Compound	Space group	Case	Theory	Remark	Energy of formation [eV]
FePdNi2	P4/mmm	neutral nickel on the palladium site (NiPd), 32 atoms per supercell, pure elements as reference	PBEsol	-	0.0
HfTi2N3	P-3m1	neutral boron interstitial defect (B_i), 24 atoms per supercell, pure elements as reference	PET-OMat-S (machine-learned potential)	-	4.7
In2GaAlN4	Pm	neutral Al interstitial, 32-atom cell, from the pure elements	AM05	doubtful: it includes the strain energy of another functional's geometry	4.2
ordered Ga1.5Al0.5O3	R3	neutral vacancy on the oxygen sublattice (VO) (site 2 of 2), 40 atoms per supercell, pure elements as reference	r2SCAN	-	5.7
monoclinic zirconium oxide	-	neutral hydrogen interstitial defect (H_i), supercell size: 24 atoms, chemical potential limit: Zr-rich	optB88-vdW	doubtful: it includes the strain energy of another functional's geometry	2.1
ordered AlP0.75As0.25	Amm2	neutral phosphorus on the arsenic site (PAs), referenced to the elemental phases, 32 atoms per supercell, biaxial ε_∥ = -1.2% in (001)	LDA	-	-0.4
Al2NP	R3m	neutral phosphorus on the aluminum site (PAl) (4-fold site), 28 atoms per supercell, pure elements as reference	PBEsol	-	1.6
ordered InP0.6Sb0.4	Cm	neutral phosphorus on the indium site (PIn) (site 5 of 5), 30 atoms per supercell, pure elements as reference	PET-MAD-S 1.6 (machine-learned potential)	-	2.7
NbRu2Al	P4/mmm	neutral Ru vacancy, 32-atom cell, from the pure elements	PET-OMat-S (machine-learned potential)	-	2.3
ordered In0.5Ga0.5N	P3m1	neutral indium on the gallium site (InGa), 36 atoms per supercell, pure elements as reference	PBE	doubtful: it includes the strain energy of another functional's geometry	1.2
ordered Mg0.6Zn0.4O	I4/mmm	neutral vacancy on the zinc sublattice (VZn), 50 atoms per supercell, pure elements as reference	PBEsol	-	4.2
GeBiSb3Te7	P3m1	neutral vacancy on the tellurium sublattice (VTe) (site 4 of 7), 36 atoms per supercell, pure elements as reference	rev-vdW-DF2	doubtful	1.9
molybdenum mononitride	P6_3/mmc	neutral vacancy on the molybdenum sublattice (VMo) (site 1 of 2), supercell size: 32 atoms, chemical potential limit: N-rich	LAK	doubtful: it includes the strain energy of another functional's geometry	-0.2
Hf4AuAgAl6	C2/m	neutral Al vacancy (next to 4 Al and 2 Au), 36-atom cell, from the pure elements	PET-OMAD-S (machine-learned potential)	-	2.1
TaNb3C3	R3m	neutral vacancy on the carbon sublattice (VC) (site 1 of 3), 28-atom supercell, +1.5% in-plane biaxial strain, (0001)-oriented in the ordered crystal's frame, pure-element reservoirs	PBE	-	1.8
InGaS3	R3c	neutral vacancy on the gallium sublattice (VGa), 40 atoms per supercell, pure elements as reference	PBEsol	doubtful	4.5
GaAlP2	P3m1	neutral Ga vacancy (site 1 of 3), 36-atom cell, from the pure elements	r2SCAN	doubtful: it includes the strain energy of another functional's geometry	4.7
Ga7As3Sb4	P1	neutral fluorine interstitial defect (F_i), 28 atoms per supercell, pure elements as reference	PBEsol	-	-2.2
TaWMo2P4	Amm2	neutral W-on-Mo antisite (site 1 of 2), 24-atom cell, from the pure elements	PET-OMat-S (machine-learned potential)	-	0.5
InGa3P3As	P3m1	neutral Ga-on-As antisite, 32-atom cell, from the pure elements	rSCAN	doubtful: it includes the strain energy of another functional's geometry	1.9
dinickel silicide	Pnma	neutral vacancy on the silicon sublattice (VSi), supercell size: 24 atoms, chemical potential limit: Ni-rich	vdW-DF-cx	doubtful: it includes the strain energy of another functional's geometry	0.7
AlCu	P4/mmm	neutral vacancy on the copper sublattice (VCu), supercell size: 32 atoms, chemical potential limit: Al-rich	PBEsol	doubtful: it includes the strain energy of another functional's geometry	0.0
ordered Zr1.5Ti0.5N	Amm2	neutral vacancy on the nitrogen sublattice (VN) (next to 2 Ti and 4 Zr), 24 atoms per supercell, pure elements as reference	PET-OMat-S (machine-learned potential)	-	4.1
ordered Si0.5Ge2.5N4	Pm	neutral vacancy on the nitrogen sublattice (VN) (site 4 of 8), 28 atoms per supercell, pure elements as reference	LDA	doubtful: it includes the strain energy of another functional's geometry	3.0